B2 ruthenium monosilicide (111) surface, top layer a half-occupied layer of Si, then Ru | DFT-r2SCAN | displacement of surface silicon atoms away from the middle of the slab: -0.21 Å
tricobalt carbide (Co3C) (Pnma, orthorhombic) | DFT-r2SCAN | enthalpy of formation: 0.23 eV atom⁻¹; vs experiment: formation enthalpy 4 kcal/mol (298 K)
BaGa2Ge2O8 (P21/c), Ba vacancy | r2SCAN with HSE06 band edges | number of singly occupied orbitals in the +1 charge state: 1 | number of singly occupied orbitals in the 0 charge state: 0.00 | number of singly occupied orbitals in the -1 charge state: 1 | number of singly occupied orbitals in the -2 charge state: 0.00
HgCd2SeS2 (Cmc2_1, orthorhombic), point defect V_Hg, in the growth environment that most promotes this defect | r2SCAN+rVV10 with HSE06 band edges (remark: further charges may be stable) | E_form (EF at midgap): 1.84 eV
α-quartz germanium dioxide, S hopping between interstitial positions, q=+2 | DFT-HSE06 | three-dimensional migration energy: 1.23 eV
CsYCdSe3 (Cmcm, orthorhombic), point defect N_Se, Wyckoff position 4c at (0, 0.94, 0.25), growth conditions giving the defect its lowest formation energy | r2SCAN+rVV10 with HSE06 band edges (remark: further charges may be stable) | E_form (EF at midgap): 1.87 eV
cubic sodium sulfide, point defect V_S | DFT-HSE06 (remark: further charges may be stable) | charge-state transition level (2+/+) referenced to the VBM: 1.51 eV | charge-state transition level (2+/+) under the CBM: 2.02 eV | charge-state transition level (+/0) referenced to the VBM: 2.50 eV | charge-state transition level (+/0) under the CBM: 1.03 eV
Hg2BeTe3 (010) surface (Cmc2_1, orthorhombic), top layer Te, then Be | r2SCAN+rVV10 | displacement of surface tellurium atoms away from the middle of the slab: 0.11 Å
zinc-blende indium phosphide, K hopping between interstitial positions, q=+1 | DFT-HSE06 | three-dimensional migration energy: 1.28 eV
olivine-type Mg2GeS4, point defect F_S, defect on 8d at 0.17, 0.52, 0.25, under the growth conditions where it forms most easily | r2SCAN with HSE06 band edges (remark: further charges may be stable) | defect formation energy of the +1 charge state for EF at the valence band edge: -0.05 eV | defect formation energy of the 0 charge state for EF at the valence band edge: 2.00 eV | defect formation energy of the -1 charge state for EF at the valence band edge: 4.02 eV
Co3FeS4 (111) surface (P-43m, cubic), top layer Fe, then 4 S and, on the other side, top layer 3 Co, then 4 S | DFT-r2SCAN | mean E_surf: 0.62 J/m^2 | isotropic part of the mean tensile surface stress: -0.3 N/m
DyFe4Al8 (I4/mmm), (110) surface, ending in half a plane of Fe over 2 Al | DFT-r2SCAN | surface formation energy: 2.01 J/m^2